{"compound": "C", "space_group": "Fd-3m", "system": "Be on C's site next to O on C's site, net spin 0 μB at charge 0 and 1 μB at charge -1", "method": "HISS", "remark": "such values missed their lab check", "reorganization energy in charge state 0, from the optimized geometry of charge state -1 [eV]": 0.81, "HR factor, q = 0, starting at the q = -1 geometry": 11, "effective phonon energy ħΩ in charge state 0, along the 0/-1 configuration coordinate [meV]": 73, "reorganization energy in charge state -1, from the optimized geometry of charge state 0 [eV]": 1.80, "HR factor, q = -1, starting at the q = 0 geometry": 21, "effective phonon energy ħΩ in charge state -1, along the 0/-1 configuration coordinate [meV]": 85}
{"compound": "monoclinic HfO2", "system": "pair made of a C-on-O substitution and a Lu-on-Hf substitution, charge +2, spin 1/2, on the O site with 3 Hf at a mean 2.08 Å, about C1 symmetry, nucleus: Hf with 6 O at 2.03 to 2.28 Å and 1 C at 2.50 Å, 2.5 Å from the atom with the most spin", "method": "r2SCAN on HSE06 geometries", "net spin within the atom's Voronoi cell [electrons]": 0.051}
{"compound": "non-crystalline Si2N2O with surface densities of 1.7 NH2, 3.4 OH and 3.4 NH per nm², after adsorbing 3.4 HF per nm²", "system": "cell area 1.18 nm²", "method": "r2SCAN+rVV10", "remark": "a rebuilt layer, which a real surface needn't reach; one patch of a glass that a learned potential made; the starting surface has a lower form", "mean Bader charge of added H bonded to 1 N [e]": 0.42, "mean H-N bond length for added H bonded to 1 N [Å]": 1.013}
{"compound": "Zn-substituted RuAl(110) (one Al replaced in the terminating Al/Ru plane)", "method": "r2SCAN+rVV10 on rescaled rev-vdW-DF2 geometries", "remark": "the same calculation in rev-vdW-DF2 missed its lab check on pure metals; the slab may have a lower magnetic state", "energy to replace one aluminum atom with zinc using the elemental solids as reservoirs [eV]": 1.29, "segregation energy relative to the equivalent site 4.2 Å below the surface (negative if this site is favored) [eV]": -0.43}